Calculated properties

orthorhombic FeAl6(111) slab (Cmcm); the study of adsorption in BEEF-vdW (on RPBE's structures); Bayesian error estimate for the OH adsorption energy (BEEF-vdW) 0.28 eV; BEEF-vdW ensemble uncertainty in the Cl adsorption energy 0.18 eV; standard deviation of E_ads(Cl) − E_ads(OH) over the BEEF-vdW ensemble 0.12 eV
monoclinic Nb7Pd14PtAu5(001) slab (Cm), slab: large; the study of adsorption in BEEF-vdW (on RPBE's structures); Bayesian error estimate for the OH adsorption energy (BEEF-vdW) 0.13 eV
trigonal Pt5Te7(0001) slab (P3m1), slab: large; the study of adsorption in BEEF-vdW (on RPBE's structures); Bayesian error estimate for the OH adsorption energy (BEEF-vdW) 0.15 eV; Bayesian error estimate for the OOH adsorption energy (BEEF-vdW) 0.31 eV; BEEF-vdW ensemble uncertainty in the adsorption energy difference between OH and OOH 0.16 eV